Simulation summary

Calculations on an iodine substitutional on tellurium (site 6 of 7) in Mo3VSeTe7 (P3m1, no. 156) (1 of 21 replaced) with r2SCAN meta-GGA yield a net spin magnetisation per cell of 3.993 μ_B and a maximum local spin moment of 1.568 μ_B.
Calculations on a neutral H interstitial in Ca2NH (Fd-3m) (32-atom cell) with DFT-LDA yield a net spin magnetisation per cell of 0.994 μ_B and a maximum local spin moment of 0.103 μ_B.
Calculations on a ruthenium substitutional on indium in alpha-copper indium diselenide (1 of 8 replaced) with DFT (PBEsol) (remark: doubtful) yield a net spin magnetisation per cell of 0.174 μ_B and a maximum local spin moment of 0.106 μ_B.
Calculations on Mn substituting for Cu (site 1 of 2) in Cu3PS4 (Pmn21) (1 in 12) with r2SCAN+rVV10 yield a net spin magnetisation per cell of 4 μ_B and a maximum local spin moment of 3.844 μ_B.
Calculations on an iodine substitutional on sulfur (site 2 of 5) in Hf4ZrS5Se5 (P3m1, no. 156) (1 of 15 replaced) with r2SCAN+D3(BJ) (remark: doubtful: the moment doesn't fit the electron count, so bands are partly filled on this k-mesh) yield a net spin magnetisation per cell of 0.564 μ_B and a maximum local spin moment of 0.071 μ_B.
With WC, we obtain for Ga substituting for Be (site 1 of 2) in MgBe2Te3 (Cc) (1 in 12) (remark: doubtful: the moment doesn't fit the electron count, so bands are partly filled on this k-mesh) a net spin magnetisation per cell of 0.587 μ_B and a maximum local spin moment of 0.111 μ_B.
With AM05+U, we obtain for an antimony substitutional on nickel (site 2 of 2) in α-nickel molybdate (1 of 4 replaced) a net spin magnetisation per cell of 5 μ_B and a maximum local spin moment of 1.755 μ_B.
With optB88-vdW, we obtain for a neutral oxygen vacancy (3-fold site) in LaCrP2O8 (P-3, no. 147) (36-atom host supercell) a net spin magnetisation per cell of 9 μ_B and a maximum local spin moment of 2.834 μ_B.